DFT results

Crystal & Space group & Method & Result \\
\hline
alpha-potassium acid fluoride & - & r²SCAN & √⟨u²⟩ per Cartesian component for K at 298 K 0.136 Å; √⟨u²⟩ per Cartesian component for H at 298 K 0.167 Å; √⟨u²⟩ per Cartesian component for F at 298 K 0.151 Å \\
Cu2GaBS4 & I-4 & r²SCAN & √⟨u²⟩ per Cartesian component for Cu at 298 K 0.107 Å; √⟨u²⟩ per Cartesian component for Ga at 298 K 0.083 Å; √⟨u²⟩ per Cartesian component for B at 298 K 0.081 Å; √⟨u²⟩ per Cartesian component for S at 298 K 0.078 Å \\
K2NiF4-type distrontium titanate & - & r²SCAN & √⟨u²⟩ per Cartesian component for Sr at 298 K 0.079 Å; √⟨u²⟩ per Cartesian component for Ti at 298 K 0.063 Å; √⟨u²⟩ per Cartesian component for O at 298 K 0.087 Å \\
RhInBa$_{3}$O$_{6}$ & R$\bar{3}$c & r²SCAN & √⟨u²⟩ per Cartesian component for Ba at 298 K 0.079 Å; √⟨u²⟩ per Cartesian component for In at 298 K 0.069 Å; √⟨u²⟩ per Cartesian component for Rh at 298 K 0.060 Å; √⟨u²⟩ per Cartesian component for O at 298 K 0.085 Å \\
α-gallium oxide hydroxide & Pnma & r²SCAN & √⟨u²⟩ per Cartesian component for Ga at 298 K 0.062 Å; √⟨u²⟩ per Cartesian component for O at 298 K 0.070 Å; √⟨u²⟩ per Cartesian component for H at 298 K 0.128 Å \\
BaFe$_{2}$P$_{2}$O$_{7}$F$_{2}$ & Pmmn & r2SCAN+U & √⟨u²⟩ per Cartesian component for Ba at 298 K 0.096 Å; √⟨u²⟩ per Cartesian component for Fe at 298 K 0.087 Å; √⟨u²⟩ per Cartesian component for P at 298 K 0.073 Å; √⟨u²⟩ per Cartesian component for O at 298 K 0.096 Å; √⟨u²⟩ per Cartesian component for F at 298 K 0.115 Å \\
BaLa2O4 & Fd-3m & r²SCAN & √⟨u²⟩ per Cartesian component for Ba at 298 K 0.094 Å; √⟨u²⟩ per Cartesian component for La at 298 K 0.082 Å; √⟨u²⟩ per Cartesian component for O at 298 K 0.100 Å \\
GaK$_{3}$S$_{3}$ & P2$_{1}$/c & r2SCAN+rVV10 & √⟨u²⟩ per Cartesian component for K at 298 K 0.186 Å; √⟨u²⟩ per Cartesian component for Ga at 298 K 0.124 Å; √⟨u²⟩ per Cartesian component for S at 298 K 0.152 Å \\